First-principles data

Task: estimate the r2SCAN meta-GGA result for orthorhombic Cs$_{2}$BeTiS$_{4}$ [Fddd].
Answer: volume 30.2 Å³/atom

Q: What does HSE06+D3 give for HgGaBS4 [I-4]?
A: The calculated band gap is 2.64 eV.

Task: estimate the r²SCAN+rVV10 result for the (331) surface of Ta3Nb [Fm-3m].
Answer: surface energy 2.98 J/m2

Task: estimate the vdW-DF-cx result for Ba2As [R-3m].
Answer: formation energy -0.89 eV/atom

Q: What does r²SCAN+rVV10 give for Mg8Hg7RhTe16 [R3m]?
A: The bulk modulus is 41 GPa.

Q: What does r2SCAN meta-GGA give for PX-phase PbTiO$_{3}$ (1 0 0)?
A: The surface energy is 0.53 J/m2.

Task: estimate the r2SCAN meta-GGA result for the (1 0 $\bar{2}$) surface plane of triclinic ScIn$_{7}$Ge$_{7}$O$_{24}$(CO$_{4}$) [P1] (remark: may be polar).
Answer: surface energy 1.07 J/m2

Task: estimate the HSE06 hybrid DFT result for orthorhombic CsSm$_{2}$CuSe$_{4}$ [Cmcm] (remark: 4f levels left out).
Answer: calculated least direct gap 1.74 eV and calculated band gap with spin-orbit coupling 1.59 eV